DFT results

Si2H6* + Cl* → SiH3SiH2* + HCl* on Ni/Si-terminated NiSi(111) with 6.9 Cl/nm² precoverage, simulation cell of 1.16 nm² in the surface plane by r2SCAN+rVV10//rev-vdW-DF2 (remark: the same calculation in rev-vdW-DF2 missed its lab check on clean surfaces' barriers; the surface itself rearranges; it binds differently on the clean surface) → ΔETS relative to the clean surface (gas-phase reference for both) 0.65 eV
O vacancy near the SiO2/polar-Al0.25Ga0.75N interfaces, 2.6 Å on the a-SiO2 side of interface 1, Al0.25Ga0.75N(0001) metal face, site bonded to 2 Si atoms by TASK (remark: one site in one model; the same calculation in HSE06 missed its lab check) → effective correlation energy U (negative for negative-U behavior), charge state +1 -0.99 eV
hydroxylated anatase TiO2 (001) facet with 4.7 singly coordinated OH groups per nm², Ti atom (in I2Ti; bonded to 2 I, and to 2 O of the surface) of the adsorbed product of the step O-H* + O-TiI3* → (O)2TiI2* + HI (earlier: TiI4 binds at O-H and loses I as HI), 0.78 nm⁻² coverage by r2SCAN ΔSCF on r2SCAN+rVV10 geometries (remark: its lab check passed, but had no case like this; the real surface's full reconstruction is left out; the product may have lower forms; less sure for a transition metal in a compound) → XPS chemical shift of Ti 2p3/2 from the substrate component -0.97 eV, ΔBE_initial(Ti 2p3/2) vs. substrate peak -0.94 eV, final-state component of the Ti 2p3/2 CLS (referenced to the substrate line) -0.03 eV
diamond cubic elemental silicon (Fd-3m), In–S complex (In_{Si}–S_{Si}), spin magnetic moments of 0 and 1 μB in charge states +1 and 0, respectively by HISS (remark: such values missed their lab check) → relaxation energy in charge state +1, from the equilibrium geometry of charge state 0 0.05 eV, Huang–Rhys factor in charge state +1, starting from the geometry of charge state 0 2.7, ħω_eff, charge state q = +1, along the +1/0 configuration coordinate 19 meV, relaxation energy in charge state 0, from the equilibrium geometry of charge state +1 0.05 eV, Huang–Rhys factor in charge state 0, starting from the geometry of charge state +1 2.5, ħω_eff, charge state q = 0, along the +1/0 configuration coordinate 18 meV